First-principles data

Task: estimate the r²SCAN+rVV10 result for RaAsH in R3m.
Answer: ab-plane effective electron mass 0.52 m₀ and electron mass parallel to the c-axis 0.38 m₀

Task: estimate the r²SCAN+U+rVV10 result for K3Mn2Cl9 in C2/c.
Answer: ΔE_f -1.70 eV per atom

Task: estimate the DFT-r2SCAN result for L12 Co3Ta.
Answer: real dielectric function ε_1(633 nm) 24 and imaginary permittivity ε″ at 633 nm 43

Q: What does DFT-r2SCAN give for Ga3La7N2 in Cmmm?
A: The number of 4p electrons per gallium atom in filled states is 2.1, the DOS-weighted average of E − E_F over occupied Ga 4p states is -1.14 eV, the number of 2p electrons per nitrogen atom in filled states is 3.8 and the DOS-weighted average of E − E_F over occupied N 2p states is -3.17 eV.